{"compound": "AlLuO3", "space_group": "P3m1", "method": "GW (G₀W₀@PBE)", "remark": "doubtful: the result may have an error that comes from the set-up or the analysis", "calculated band gap E_g [eV]": 2.18}
{"compound": "SnSi₂O₆", "space_group": "C2", "system": "+3% [100] uniaxial strain, lateral dimensions fixed", "method": "HSE06", "calculated band gap E_g [eV]": 5.18}